Relaxed structures from a DFT study of a neutral B atom on Al's site in H-covered AlN(000-1)

They can include metastable forms and reference structures, such as a clean host or a free molecule. Learned potentials proposed many of the starting structures, and made any amorphous part.

A slab (Al59BH27N63), relaxed in r2SCAN+rVV10 with the first 45 atoms held:
150
Lattice="10.7519 0 0 -5.3759 9.3114 0 0 0 27.5" pbc="T T F"
H 3.158 0.852 6
H 8.435 2.309 6
H -0.841 3.047 6
H -2.218 3.955 6
H 3.059 5.413 6
H 4.535 6.151 6
H 3.158 7.059 6
H -2.317 8.517 6
H -0.841 9.255 6
N 3.584 0 6.337
N -1.792 3.104 6.337
N 3.584 6.208 6.337
H 8.96 0 6.707
H 0.896 1.552 6.707
H 6.272 1.552 6.707
H 3.584 3.104 6.707
H 0.896 4.656 6.707
H 6.272 4.656 6.707
H -1.792 6.208 6.707
H -4.48 7.76 6.707
H 0.896 7.76 6.707
Al 3.584 0 8.287
Al 8.96 0 8.287
Al 0.896 1.552 8.287
Al 6.272 1.552 8.287
Al -1.792 3.104 8.287
Al 3.584 3.104 8.287
Al 0.896 4.656 8.287
Al 6.272 4.656 8.287
Al -1.792 6.208 8.287
Al 3.584 6.208 8.287
Al -4.48 7.76 8.287
Al 0.896 7.76 8.287
N 1.792 0 8.875
N 7.168 0 8.875
N -0.896 1.552 8.875
N 4.48 1.552 8.875
N 1.792 3.104 8.875
N 7.168 3.104 8.875
N -0.896 4.656 8.875
N 4.48 4.656 8.875
N -3.584 6.208 8.875
N 1.792 6.208 8.875
N -0.896 7.76 8.875
N 4.48 7.76 8.875
Al 1.794 -0.001 10.76
Al 7.168 0 10.753
Al 4.478 1.55 10.764
Al -0.897 1.554 10.761
Al 1.792 3.104 10.752
Al 7.171 3.104 10.761
Al -0.896 4.653 10.763
Al 4.479 4.657 10.762
Al -3.585 6.208 10.753
Al 1.793 6.207 10.761
Al -0.897 7.762 10.762
Al 4.48 7.758 10.764
N 3.581 0 11.383
N 8.962 0.002 11.374
N 0.896 1.55 11.374
N 6.273 1.554 11.373
N 3.583 3.104 11.374
N 8.96 3.102 11.382
N 0.897 4.656 11.379
N 6.272 4.654 11.374
N -1.791 6.208 11.369
N 3.583 6.207 11.377
N -4.479 7.763 11.379
N 0.896 7.758 11.374
Al -1.793 6.209 13.246
Al 3.577 0.001 13.266
Al 8.962 0.002 13.254
Al 0.899 1.547 13.252
Al 6.276 1.556 13.254
Al 3.582 3.103 13.254
Al 8.958 3.102 13.266
Al 0.898 4.657 13.262
Al 6.274 4.652 13.255
Al 3.578 6.206 13.257
Al -4.477 7.767 13.263
Al 0.898 7.756 13.255
N 1.787 0.008 13.903
N 7.169 0 13.865
N -0.886 1.55 13.879
N 4.483 1.554 13.859
N 1.789 3.095 13.878
N 7.168 3.104 13.887
N -0.899 4.661 13.861
N 4.479 4.654 13.866
N -3.582 6.207 13.865
N 1.791 6.208 13.887
N -0.896 7.758 13.866
N 4.477 7.758 13.859
Al 4.494 1.546 15.73
Al -0.894 4.653 15.733
Al 4.486 4.663 15.743
Al 7.155 6.207 15.74
Al 4.478 7.745 15.73
Al -0.889 7.77 15.741
Al 1.783 9.31 15.742
Al 1.787 0.008 15.809
Al -0.881 1.561 15.759
Al 1.777 3.095 15.758
Al 7.171 3.106 15.785
Al 1.788 6.205 15.785
N 3.607 0.007 16.351
N 6.269 1.54 16.37
N -1.772 3.109 16.353
N 3.587 3.1 16.354
N 0.882 4.641 16.353
N 6.265 4.669 16.377
N -1.795 6.213 16.373
N 3.596 6.204 16.37
N 6.255 7.743 16.351
N 0.888 7.772 16.377
N 3.586 9.307 16.354
N 0.888 1.565 16.46
B 0.94 1.476 18.054
Al 9.019 0.021 18.204
Al 3.469 0.063 18.225
Al 3.536 3.063 18.204
Al 8.958 3.088 18.24
Al 0.911 4.65 18.24
Al -1.801 6.223 18.229
Al -4.477 7.891 18.225
Al 6.323 1.613 18.26
Al 6.31 4.599 18.268
Al 3.506 6.194 18.26
Al 0.926 7.698 18.268
N 1.665 0.22 18.579
N -0.66 1.549 18.652
N 1.676 2.897 18.652
N 7.212 0.006 18.824
N 4.488 1.556 18.828
N 7.218 3.102 18.793
N 4.452 4.62 18.824
N -0.903 4.668 18.828
N 1.769 6.163 18.793
N -3.604 6.27 18.826
N -0.939 7.808 18.826
N 4.473 7.754 18.828
H -0.513 1.511 19.664
H 1.636 2.751 19.664
H 7.232 0.01 19.847
H 4.477 1.571 19.85
H 4.439 4.605 19.847
H -0.905 4.671 19.85
H -3.595 6.262 19.849
H -0.937 7.796 19.849
H 4.465 7.771 19.85

A slab (Al59BH27N63), relaxed in r2SCAN+rVV10 with the first 45 atoms held:
150
Lattice="10.7519 0 0 -5.3759 9.3114 0 0 0 27.5" pbc="T T F"
H 3.158 0.852 6
H 8.435 2.309 6
H -0.841 3.047 6
H -2.218 3.955 6
H 3.059 5.413 6
H 4.535 6.151 6
H 3.158 7.059 6
H -2.317 8.517 6
H -0.841 9.255 6
N 3.584 0 6.337
N -1.792 3.104 6.337
N 3.584 6.208 6.337
H 8.96 0 6.707
H 0.896 1.552 6.707
H 6.272 1.552 6.707
H 3.584 3.104 6.707
H 0.896 4.656 6.707
H 6.272 4.656 6.707
H -1.792 6.208 6.707
H -4.48 7.76 6.707
H 0.896 7.76 6.707
Al 3.584 0 8.287
Al 8.96 0 8.287
Al 0.896 1.552 8.287
Al 6.272 1.552 8.287
Al -1.792 3.104 8.287
Al 3.584 3.104 8.287
Al 0.896 4.656 8.287
Al 6.272 4.656 8.287
Al -1.792 6.208 8.287
Al 3.584 6.208 8.287
Al -4.48 7.76 8.287
Al 0.896 7.76 8.287
N 1.792 0 8.875
N 7.168 0 8.875
N -0.896 1.552 8.875
N 4.48 1.552 8.875
N 1.792 3.104 8.875
N 7.168 3.104 8.875
N -0.896 4.656 8.875
N 4.48 4.656 8.875
N -3.584 6.208 8.875
N 1.792 6.208 8.875
N -0.896 7.76 8.875
N 4.48 7.76 8.875
Al 1.794 0.001 10.763
Al 7.167 0.001 10.753
Al 4.48 1.549 10.761
Al -0.896 1.554 10.762
Al 1.791 3.104 10.752
Al 7.169 3.104 10.762
Al -0.896 4.654 10.762
Al 4.48 4.658 10.761
Al 1.795 6.207 10.762
Al 7.167 6.207 10.753
Al -0.897 7.762 10.762
Al 4.479 7.757 10.762
N 3.584 0.002 11.382
N 8.961 0 11.37
N 0.897 1.552 11.379
N 6.27 1.553 11.379
N -1.793 3.104 11.377
N 3.585 3.104 11.369
N 0.897 4.656 11.379
N 6.27 4.654 11.379
N -1.791 6.208 11.37
N 3.584 6.206 11.382
N -4.48 7.761 11.373
N 0.896 7.758 11.373
Al 8.96 0 13.248
Al 3.584 3.104 13.243
Al -1.792 6.208 13.248
Al 3.58 0.003 13.266
Al 0.9 1.55 13.263
Al 6.271 1.557 13.263
Al 8.958 3.104 13.257
Al 0.901 4.658 13.263
Al 6.271 4.651 13.263
Al 3.58 6.205 13.266
Al -4.479 7.762 13.253
Al 0.897 7.757 13.254
N 7.17 0 13.864
N 4.473 1.564 13.882
N 9.855 1.55 13.865
N 1.805 3.104 13.881
N 7.172 3.104 13.88
N 4.474 4.644 13.882
N -0.897 4.657 13.865
N -3.582 6.208 13.865
N 1.79 6.211 13.88
N -0.896 7.758 13.865
N 4.48 7.761 13.865
N -3.586 9.308 13.88
Al 7.159 0.001 15.741
Al -0.89 1.559 15.742
Al -0.89 4.649 15.742
Al 7.159 6.207 15.741
Al -0.892 7.768 15.742
Al 4.484 7.751 15.742
Al 4.48 1.552 15.762
Al 1.792 3.104 15.761
Al 7.175 3.104 15.771
Al 4.48 4.655 15.762
Al 1.788 6.214 15.771
Al -3.588 9.305 15.771
N 3.594 0 16.35
N 8.96 0 16.377
N 6.267 1.543 16.35
N 0.891 1.561 16.351
N -1.773 3.104 16.37
N 0.891 4.647 16.351
N 6.267 4.665 16.35
N -1.792 6.208 16.377
N 3.594 6.208 16.35
N 6.263 7.743 16.371
N 0.887 7.776 16.37
N 3.584 3.104 16.481
B 3.584 3.104 18.041
Al 8.96 0 18.236
Al 3.501 0.06 18.23
Al 0.99 1.51 18.231
Al 6.262 1.654 18.231
Al 6.262 4.553 18.231
Al 0.99 4.698 18.231
Al 3.501 6.147 18.23
Al -1.792 6.208 18.236
Al 8.902 3.104 18.264
Al 0.925 7.71 18.264
Al -4.451 7.809 18.264
N 4.355 1.769 18.643
N 2.043 3.104 18.643
N 4.354 4.438 18.643
N 7.137 0.036 18.822
N -0.85 1.561 18.822
N 7.173 3.104 18.806
N -0.85 4.647 18.822
N 1.789 6.213 18.806
N 7.137 6.172 18.822
N 4.465 7.715 18.822
N -0.911 7.805 18.822
N -3.586 9.307 18.806
H 4.295 1.871 19.66
H 2.161 3.103 19.66
H 4.295 4.335 19.659
H 7.15 0.048 19.845
H -0.846 1.544 19.845
H -0.846 4.664 19.845
H 7.15 6.16 19.845
H 4.448 7.72 19.845
H -0.928 7.799 19.844

A slab (Al59BH27N63), relaxed in r2SCAN+rVV10 with the first 45 atoms held:
150
Lattice="10.7519 0 0 -5.3759 9.3114 0 0 0 27.5" pbc="T T F"
H 3.158 0.852 6
H 8.435 2.309 6
H -0.841 3.047 6
H -2.218 3.955 6
H 3.059 5.413 6
H 4.535 6.151 6
H 3.158 7.059 6
H -2.317 8.517 6
H -0.841 9.255 6
N 3.584 0 6.337
N -1.792 3.104 6.337
N 3.584 6.208 6.337
H 8.96 0 6.707
H 0.896 1.552 6.707
H 6.272 1.552 6.707
H 3.584 3.104 6.707
H 0.896 4.656 6.707
H 6.272 4.656 6.707
H -1.792 6.208 6.707
H -4.48 7.76 6.707
H 0.896 7.76 6.707
Al 3.584 0 8.287
Al 8.96 0 8.287
Al 0.896 1.552 8.287
Al 6.272 1.552 8.287
Al -1.792 3.104 8.287
Al 3.584 3.104 8.287
Al 0.896 4.656 8.287
Al 6.272 4.656 8.287
Al -1.792 6.208 8.287
Al 3.584 6.208 8.287
Al -4.48 7.76 8.287
Al 0.896 7.76 8.287
N 1.792 0 8.875
N 7.168 0 8.875
N -0.896 1.552 8.875
N 4.48 1.552 8.875
N 1.792 3.104 8.875
N 7.168 3.104 8.875
N -0.896 4.656 8.875
N 4.48 4.656 8.875
N -3.584 6.208 8.875
N 1.792 6.208 8.875
N -0.896 7.76 8.875
N 4.48 7.76 8.875
Al 7.168 0 10.749
Al -3.584 6.207 10.749
Al 1.794 0.006 10.765
Al -0.89 1.557 10.766
Al 4.473 1.554 10.766
Al 1.791 3.104 10.751
Al 7.168 3.104 10.756
Al -0.89 4.65 10.766
Al 4.473 4.654 10.767
Al 1.794 6.201 10.765
Al -0.895 7.76 10.758
Al 4.48 7.759 10.757
N 8.963 0.003 11.363
N 0.904 1.564 11.404
N 6.269 1.554 11.368
N 3.567 3.104 11.4
N 8.957 3.104 11.37
N 0.904 4.643 11.404
N 6.269 4.653 11.367
N -1.789 6.204 11.363
N 3.584 6.21 11.369
N -4.478 7.764 11.368
N 0.898 7.755 11.368
N -1.792 9.309 11.369
Al 8.962 0.005 13.239
Al 6.269 1.555 13.245
Al 8.951 3.104 13.246
Al 6.27 4.652 13.246
Al -1.79 6.202 13.238
Al 3.582 6.212 13.245
Al -4.474 7.767 13.247
Al 0.902 7.752 13.248
Al -1.794 9.307 13.245
Al 0.909 1.566 13.3
Al 3.56 3.104 13.294
Al 0.909 4.642 13.3
N 4.475 1.549 13.847
N 4.475 4.658 13.847
N -0.895 7.753 13.845
N 4.481 7.766 13.846
N 1.798 0.002 13.872
N 7.171 0.001 13.851
N -0.898 1.556 13.851
N 7.164 3.104 13.87
N -0.898 4.651 13.851
N -3.581 6.206 13.851
N 1.798 6.206 13.872
N 1.789 3.104 14.059
Al 7.158 0.003 15.721
Al -0.853 1.603 15.715
Al 4.435 1.554 15.71
B 1.763 3.104 15.681
Al -0.853 4.605 15.715
Al 4.435 4.653 15.71
Al 7.158 6.205 15.721
Al -0.884 7.757 15.714
Al 4.492 7.762 15.714
Al 1.812 0.051 15.758
Al 7.156 3.104 15.76
Al 1.812 6.157 15.758
N 8.986 0.026 16.343
N 6.232 1.546 16.341
N 0.992 1.742 16.264
N -1.788 3.104 16.348
N 3.396 3.104 16.264
N 0.992 4.465 16.263
N 6.232 4.662 16.341
N -1.766 6.181 16.344
N 3.61 6.219 16.34
N 0.899 7.745 16.333
N -4.477 7.774 16.333
N -1.766 9.3 16.34
Al 3.532 3.104 18.133
Al 3.516 0.002 18.221
Al 8.965 0.006 18.199
Al 0.949 1.543 18.174
Al 6.293 1.613 18.23
Al 8.887 3.104 18.234
Al 6.293 4.594 18.23
Al 0.95 4.665 18.173
Al -1.787 6.201 18.199
Al 3.516 6.205 18.221
Al 0.925 7.691 18.22
Al -4.451 7.827 18.22
N 1.777 0.027 18.722
N 1.777 6.18 18.721
N -0.878 1.559 18.769
N 4.461 1.569 18.764
N 1.79 3.104 18.824
N 7.163 3.104 18.781
N -0.878 4.649 18.769
N 4.461 4.638 18.764
N 7.164 6.211 18.789
N -0.9 7.762 18.802
N 4.476 7.757 18.801
N 1.788 9.308 18.789
H -0.824 1.542 19.79
H 4.428 1.626 19.785
H 1.811 3.104 19.842
H 4.428 4.581 19.785
H -0.824 4.666 19.79
H -3.577 6.209 19.811
H -0.901 7.753 19.824
H 4.475 7.766 19.824
H 1.799 9.309 19.811

A slab (Al59BH27N63), relaxed in r2SCAN+rVV10 with the first 45 atoms held:
150
Lattice="10.7519 0 0 -5.3759 9.3114 0 0 0 27.5" pbc="T T F"
H 3.158 0.852 6
H 8.435 2.309 6
H -0.841 3.047 6
H -2.218 3.955 6
H 3.059 5.413 6
H 4.535 6.151 6
H 3.158 7.059 6
H -2.317 8.517 6
H -0.841 9.255 6
N 3.584 0 6.337
N -1.792 3.104 6.337
N 3.584 6.208 6.337
H 8.96 0 6.707
H 0.896 1.552 6.707
H 6.272 1.552 6.707
H 3.584 3.104 6.707
H 0.896 4.656 6.707
H 6.272 4.656 6.707
H -1.792 6.208 6.707
H -4.48 7.76 6.707
H 0.896 7.76 6.707
Al 3.584 0 8.287
Al 8.96 0 8.287
Al 0.896 1.552 8.287
Al 6.272 1.552 8.287
Al -1.792 3.104 8.287
Al 3.584 3.104 8.287
Al 0.896 4.656 8.287
Al 6.272 4.656 8.287
Al -1.792 6.208 8.287
Al 3.584 6.208 8.287
Al -4.48 7.76 8.287
Al 0.896 7.76 8.287
N 1.792 0 8.875
N 7.168 0 8.875
N -0.896 1.552 8.875
N 4.48 1.552 8.875
N 1.792 3.104 8.875
N 7.168 3.104 8.875
N -0.896 4.656 8.875
N 4.48 4.656 8.875
N -3.584 6.208 8.875
N 1.792 6.208 8.875
N -0.896 7.76 8.875
N 4.48 7.76 8.875
Al 7.165 0 10.75
Al 1.794 0 10.757
Al 4.475 1.547 10.766
Al -0.892 1.551 10.766
Al 1.792 3.099 10.757
Al 7.17 3.104 10.757
Al -0.895 4.652 10.758
Al 4.481 4.66 10.758
Al -3.584 6.213 10.756
Al 1.794 6.208 10.757
Al -0.901 7.764 10.766
Al 4.484 7.76 10.766
N 3.568 0 11.403
N 8.959 0 11.361
N 0.904 1.537 11.399
N 6.269 1.554 11.37
N 3.587 3.106 11.361
N 8.96 3.101 11.373
N 0.898 4.656 11.37
N 6.274 4.656 11.37
N -1.789 6.205 11.361
N 3.584 6.21 11.373
N -4.472 7.775 11.399
N 0.893 7.757 11.37
Al 8.955 0 13.234
Al 6.269 1.557 13.25
Al 3.587 3.108 13.234
Al 0.902 4.656 13.25
Al 6.278 4.655 13.25
Al -1.789 6.203 13.234
Al 0.894 7.754 13.25
Al 3.562 0 13.296
Al 0.907 1.533 13.292
Al 8.957 3.099 13.253
Al 3.581 6.212 13.253
Al -4.469 7.779 13.292
N 7.165 0 13.847
N 9.855 1.544 13.848
N 4.474 1.557 13.848
N 1.8 3.101 13.847
N -0.894 4.654 13.848
N 4.482 4.658 13.848
N -3.576 6.21 13.847
N -0.902 7.754 13.848
N 4.479 7.768 13.848
N 7.168 3.104 13.879
N 1.792 6.208 13.879
N 1.792 0 14.056
B 1.791 0 15.685
Al 7.142 0 15.718
Al -0.852 1.515 15.714
Al 4.427 1.533 15.714
Al 1.802 3.048 15.713
Al -0.883 4.634 15.718
Al 4.493 4.678 15.718
Al -3.573 6.264 15.713
Al -0.949 7.779 15.714
Al 4.523 7.796 15.714
Al 7.168 3.104 15.774
Al 1.792 6.208 15.774
N 3.386 0 16.259
N 8.945 0 16.346
N 0.995 1.38 16.259
N 6.223 1.528 16.341
N -1.747 3.073 16.34
N 3.592 3.117 16.346
N 0.901 4.601 16.341
N 6.276 4.71 16.341
N -1.784 6.195 16.346
N 3.629 6.238 16.34
N 0.847 7.783 16.341
N -4.38 7.932 16.259
Al 3.46 0 18.178
Al 8.958 0 18.198
Al 0.959 1.444 18.178
Al 6.293 1.605 18.229
Al 3.585 3.106 18.198
Al 8.904 3.096 18.229
Al 6.308 4.611 18.229
Al 0.932 4.7 18.229
Al -1.791 6.206 18.198
Al 3.528 6.216 18.229
Al 0.917 7.707 18.229
Al -4.417 7.868 18.178
N 7.168 3.104 18.747
N 1.792 6.208 18.747
N 7.166 0 18.804
N -0.871 1.547 18.764
N 4.464 1.533 18.765
N 1.784 3.08 18.765
N -0.895 4.654 18.803
N 4.481 4.657 18.803
N -3.592 6.231 18.765
N -0.912 7.778 18.765
N 4.505 7.764 18.764
N 1.792 0 18.862
H 7.181 0 19.826
H -0.815 1.529 19.785
H 4.419 1.493 19.785
H 1.772 3.022 19.785
H 4.474 4.645 19.825
H -0.902 4.667 19.825
H -3.604 6.29 19.785
H -0.956 7.818 19.785
H 4.561 7.783 19.785

A slab (Al59BH27N63), relaxed in r2SCAN+rVV10 with the first 45 atoms held:
150
Lattice="10.7519 0 0 -5.3759 9.3114 0 0 0 27.5" pbc="T T F"
H 3.158 0.852 6
H 8.435 2.309 6
H -0.841 3.047 6
H -2.218 3.955 6
H 3.059 5.413 6
H 4.535 6.151 6
H 3.158 7.059 6
H -2.317 8.517 6
H -0.841 9.255 6
N 3.584 0 6.337
N -1.792 3.104 6.337
N 3.584 6.208 6.337
H 8.96 0 6.707
H 0.896 1.552 6.707
H 6.272 1.552 6.707
H 3.584 3.104 6.707
H 0.896 4.656 6.707
H 6.272 4.656 6.707
H -1.792 6.208 6.707
H -4.48 7.76 6.707
H 0.896 7.76 6.707
Al 3.584 0 8.287
Al 8.96 0 8.287
Al 0.896 1.552 8.287
Al 6.272 1.552 8.287
Al -1.792 3.104 8.287
Al 3.584 3.104 8.287
Al 0.896 4.656 8.287
Al 6.272 4.656 8.287
Al -1.792 6.208 8.287
Al 3.584 6.208 8.287
Al -4.48 7.76 8.287
Al 0.896 7.76 8.287
N 1.792 0 8.875
N 7.168 0 8.875
N -0.896 1.552 8.875
N 4.48 1.552 8.875
N 1.792 3.104 8.875
N 7.168 3.104 8.875
N -0.896 4.656 8.875
N 4.48 4.656 8.875
N -3.584 6.208 8.875
N 1.792 6.208 8.875
N -0.896 7.76 8.875
N 4.48 7.76 8.875
Al 7.172 0 10.748
Al -3.587 6.211 10.747
Al 1.785 0.017 10.787
Al -0.878 1.555 10.789
Al 4.483 1.551 10.751
Al 1.783 3.089 10.779
Al 7.174 3.105 10.755
Al -0.898 4.657 10.751
Al 4.478 4.654 10.756
Al 1.791 6.205 10.755
Al -0.898 7.766 10.756
Al 4.478 7.755 10.751
N 3.581 0.006 11.36
N 8.968 0 11.353
N 6.275 1.554 11.36
N -1.787 3.105 11.361
N 3.583 3.099 11.353
N 0.893 4.654 11.358
N 6.272 4.654 11.365
N -1.792 6.211 11.355
N 3.582 6.205 11.363
N -4.483 7.767 11.357
N 0.896 7.758 11.365
N 0.897 1.551 11.554
Al 3.54 0.043 13.23
Al 9.017 0.014 13.221
B 0.898 1.551 13.194
Al 6.287 1.556 13.233
Al -1.74 3.091 13.232
Al 3.544 3.062 13.22
Al 0.881 4.604 13.228
Al 6.274 4.652 13.241
Al -1.798 6.219 13.226
Al 3.574 6.197 13.237
Al -4.494 7.82 13.227
Al 0.898 7.756 13.241
N 7.207 0.008 13.833
N 1.69 0.177 13.785
N -0.693 1.551 13.77
N 4.49 1.554 13.838
N 1.692 2.928 13.769
N 4.454 4.626 13.834
N -0.902 4.668 13.838
N -3.594 6.244 13.834
N -0.922 7.786 13.835
N 4.474 7.752 13.838
N 7.204 3.097 13.856
N 1.78 6.172 13.856
Al 1.767 0.044 15.707
Al 7.168 0.003 15.704
Al 4.485 1.543 15.705
Al -0.84 1.56 15.672
Al 1.757 3.06 15.671
Al 7.178 3.1 15.748
Al -0.89 4.647 15.705
Al 4.478 4.658 15.705
Al 1.791 6.197 15.748
Al 7.157 6.219 15.705
Al -0.899 7.775 15.706
Al 4.487 7.751 15.705
N 3.577 0.005 16.315
N 8.973 0.014 16.315
N 6.263 1.537 16.33
N -1.762 3.088 16.314
N 3.566 3.099 16.316
N 0.896 4.622 16.314
N 6.265 4.67 16.322
N -1.791 6.207 16.333
N 3.602 6.208 16.33
N -4.48 7.768 16.315
N 0.888 7.773 16.321
N 0.889 1.565 16.377
Al 3.507 0 18.211
Al 8.967 0.007 18.175
Al 6.305 1.609 18.219
Al 3.575 3.102 18.176
Al 8.9 3.095 18.209
Al 6.307 4.597 18.214
Al 0.934 4.703 18.209
Al -1.791 6.206 18.189
Al 3.519 6.208 18.218
Al 0.93 7.701 18.214
Al -4.441 7.827 18.211
Al 0.932 1.491 18.255
N 4.478 1.551 18.775
N 9.854 1.551 18.804
N 1.794 3.105 18.804
N 7.174 3.104 18.751
N -0.893 4.651 18.776
N 4.48 4.652 18.779
N 1.79 6.203 18.751
N 7.166 6.209 18.779
N -0.895 7.763 18.779
N 4.483 7.761 18.775
N -3.581 9.306 18.794
N 1.796 9.309 18.779
H 9.821 1.539 19.825
H 4.459 1.562 19.797
H 1.821 3.128 19.825
H 4.472 4.63 19.801
H -0.895 4.654 19.799
H -3.58 6.218 19.802
H -0.906 7.762 19.801
H 4.482 7.783 19.797
H 1.819 9.305 19.801

A slab (Al59BH27N63), relaxed in r2SCAN+rVV10 with the first 45 atoms held:
150
Lattice="10.7519 0 0 -5.3759 9.3114 0 0 0 27.5" pbc="T T F"
H 3.158 0.852 6
H 8.435 2.309 6
H -0.841 3.047 6
H -2.218 3.955 6
H 3.059 5.413 6
H 4.535 6.151 6
H 3.158 7.059 6
H -2.317 8.517 6
H -0.841 9.255 6
N 3.584 0 6.337
N -1.792 3.104 6.337
N 3.584 6.208 6.337
H 8.96 0 6.707
H 0.896 1.552 6.707
H 6.272 1.552 6.707
H 3.584 3.104 6.707
H 0.896 4.656 6.707
H 6.272 4.656 6.707
H -1.792 6.208 6.707
H -4.48 7.76 6.707
H 0.896 7.76 6.707
Al 3.584 0 8.287
Al 8.96 0 8.287
Al 0.896 1.552 8.287
Al 6.272 1.552 8.287
Al -1.792 3.104 8.287
Al 3.584 3.104 8.287
Al 0.896 4.656 8.287
Al 6.272 4.656 8.287
Al -1.792 6.208 8.287
Al 3.584 6.208 8.287
Al -4.48 7.76 8.287
Al 0.896 7.76 8.287
N 1.792 0 8.875
N 7.168 0 8.875
N -0.896 1.552 8.875
N 4.48 1.552 8.875
N 1.792 3.104 8.875
N 7.168 3.104 8.875
N -0.896 4.656 8.875
N 4.48 4.656 8.875
N -3.584 6.208 8.875
N 1.792 6.208 8.875
N -0.896 7.76 8.875
N 4.48 7.76 8.875
Al 7.165 0.004 10.747
Al 7.173 3.104 10.749
Al 1.792 6.211 10.75
Al 7.165 6.204 10.747
Al -3.584 9.308 10.75
Al -0.893 1.553 10.756
Al 4.469 1.566 10.789
Al 1.809 3.104 10.779
Al 4.469 4.642 10.789
Al -0.893 4.654 10.756
Al -0.9 7.765 10.756
Al 4.476 7.754 10.756
N 3.579 0.004 11.361
N 8.961 0 11.36
N 0.901 1.549 11.357
N 6.269 1.559 11.357
N -1.791 3.104 11.362
N 6.269 4.648 11.357
N 0.901 4.659 11.357
N -1.791 6.208 11.36
N 3.579 6.203 11.361
N 0.894 7.76 11.359
N 6.27 7.759 11.359
N 3.584 3.104 11.551
Al 8.96 0 13.231
Al 3.563 0.056 13.231
Al 0.954 1.562 13.227
Al 6.234 1.598 13.227
Al -1.785 3.104 13.235
B 3.584 3.103 13.188
Al 0.954 4.646 13.227
Al 6.234 4.61 13.228
Al -1.792 6.208 13.231
Al 3.563 6.152 13.231
Al 0.892 7.766 13.232
Al 6.268 7.753 13.232
N 7.145 0.028 13.832
N -0.861 1.557 13.832
N 4.377 1.73 13.769
N 1.996 3.104 13.769
N 4.377 4.478 13.769
N -0.861 4.65 13.833
N 7.145 6.18 13.832
N 4.467 7.726 13.832
N -0.909 7.793 13.832
N 7.178 3.104 13.858
N 1.786 6.217 13.858
N -3.59 9.302 13.858
Al 1.791 0 15.746
Al 7.149 0.008 15.702
Al -0.88 1.564 15.703
Al 4.459 1.588 15.67
Al 1.833 3.104 15.669
Al 7.168 3.104 15.746
Al -0.88 4.643 15.703
Al 4.459 4.62 15.67
Al 1.791 6.208 15.746
Al 7.149 6.2 15.702
Al 4.483 7.74 15.703
Al -0.893 7.78 15.703
N 3.605 0.02 16.311
N 8.959 0 16.323
N 6.243 1.544 16.312
N 0.902 1.581 16.312
N -1.775 3.104 16.329
N 0.903 4.627 16.312
N 6.243 4.664 16.312
N -1.792 6.208 16.323
N 3.605 6.187 16.312
N 6.263 7.745 16.329
N 0.887 7.775 16.329
N 3.583 3.104 16.375
Al 3.521 0.009 18.206
Al 8.959 0 18.181
Al 0.934 1.502 18.206
Al 6.295 1.61 18.206
Al 3.583 3.104 18.22
Al 8.892 3.104 18.216
Al 6.295 4.597 18.206
Al 0.934 4.706 18.206
Al -1.793 6.208 18.181
Al 3.521 6.199 18.206
Al 0.929 7.702 18.216
Al -4.447 7.818 18.216
N 1.794 0.004 18.745
N 7.163 3.104 18.745
N 1.794 6.204 18.745
N 7.166 0.003 18.778
N 4.482 1.548 18.802
N -0.893 1.552 18.778
N 1.787 3.104 18.802
N -0.893 4.656 18.778
N 4.482 4.66 18.802
N 7.166 6.205 18.778
N -0.898 7.763 18.778
N 4.478 7.756 18.778
H 7.177 0.014 19.8
H 4.487 1.539 19.824
H 9.863 1.536 19.8
H 1.777 3.104 19.824
H -0.889 4.672 19.8
H 4.487 4.668 19.824
H -3.574 6.193 19.8
H -0.914 7.758 19.8
H 4.462 7.761 19.8
